{"formula": "V4C3As", "sg": "P63/mmc", "xc": "r2SCAN", "plasma frequency [eV]": 3.06, "rms Fermi velocity [×10⁵ m/s]": 2.45, "resistivity times mean free path [×10⁻¹⁶ Ω m²]": 14.0, "lowest plasma frequency [eV]": 2.94, "highest plasma frequency [eV]": 3.13, "resistivity times mean free path along best axis [×10⁻¹⁶ Ω m²]": 14.0}
{"formula": "sodium indium tin fluoride (NaInSn₂F₈)", "sg": "P2/m", "xc": "r2SCAN+rVV10", "electron mass within layers [m_e]": 0.75, "electron density of states mass [m_e]": 0.64, "effective density of conduction states at 300 K [per cm³]": 1.3e+19, "distance to the next conduction band [eV]": 0.86, "hole mass [m_e]": 5.5, "hole mass within layers [m_e]": 4.2}
{"formula": "SrMgVF6", "sg": "P-31c", "xc": "r2SCAN+U", "volume [Å³/atom]": 14.2}
{"formula": "YNi2RhGa4", "sg": "R-3m", "xc": "r2SCAN", "computed band gap [eV]": 0.00}
{"formula": "ZrMnAu4", "sg": "P4/mmm", "xc": "r2SCAN", "absorption of a small sphere in water (400 to 700 nm) [μm²/μm³]": 15, "absorption of a small sphere in water (700 to 1350 nm) [μm²/μm³]": 6.3}
{"formula": "Ag₂SbAsSe₄", "sg": "Imma", "xc": "r2SCAN", "computed band gap [eV]": 0.00}
{"formula": "Sr-Rh compound Sr₂Rh₃", "sg": "Cmce", "xc": "r2SCAN", "plasma frequency [eV]": 3.03, "rms Fermi velocity [×10⁵ m/s]": 3.71, "resistivity times mean free path [×10⁻¹⁶ Ω m²]": 22.6, "lowest plasma frequency [eV]": 1.27, "highest plasma frequency [eV]": 4.36, "resistivity times mean free path along best axis [×10⁻¹⁶ Ω m²]": 11.7}
{"formula": "Sr3CuRhO6", "sg": "C2/c", "xc": "HSE06", "computed least direct gap [eV]": 1.65}
{"formula": "calcium zinc germanide (Ca₂ZnGe)", "sg": "P2₁/m", "xc": "r2SCAN", "plasmonic quality −ε1/ε2 at 633 nm": 0.09, "sunlight absorbed by an opaque piece [%]": 46, "daylight through a 10 nm film [%]": 26, "width of hyperbolic range [eV]": 0.00, "mean interband ε2 from 800 to 2500 nm": 21}
{"formula": "CoCuTeO₆", "sg": "Pc", "xc": "r2SCAN+U", "nearest neighbours (Co–O) [Å]": 1.90, "nearest neighbours (Te–O) [Å]": 1.92, "nearest neighbours (Cu–O) [Å]": 1.95}
{"formula": "Y-Ir compound Y₂Ir₇", "sg": "R-3m", "xc": "r2SCAN", "formation energy [eV/atom]": -0.55}
{"formula": "potassium yttrium tin sulfide (K₂Y₄Sn₂S₁₁)", "sg": "P4/ncc", "xc": "r2SCAN+rVV10", "electron mass (in the ab plane) [m_e]": 0.33}
{"formula": "rubidium zinc plutonium telluride (RbZnPuTe₃)", "sg": "Cmcm", "xc": "HSE06", "computed least direct gap [eV]": 1.81}
{"formula": "Ti₄C₃P", "sg": "P6₃/mmc", "xc": "r2SCAN", "interband ε2 (3 eV)": 15, "interband ε2 (5 eV)": 11}
{"formula": "ScPSe2S2", "sg": "P-1", "xc": "r2SCAN+rVV10", "elastic constant (C44) [GPa]": 6.7, "elastic constant (C55) [GPa]": 8.3, "elastic constant (C66) [GPa]": 21.8, "elastic constant (C14) [GPa]": 1.9, "elastic constant (C15) [GPa]": -3.9, "elastic constant (C16) [GPa]": -16.6}
{"formula": "AlPSe₄", "sg": "P-42c", "xc": "r2SCAN+rVV10 shifted to the HSE06 gap", "refractive index at long wavelengths": 2.40, "electronic permittivity": 5.76, "refractive index at 589 nm": 2.56, "birefringence at long wavelengths": 0.043, "birefringence at 589 nm": 0.023, "onset of direct absorption at 1 per μm [eV]": 2.92}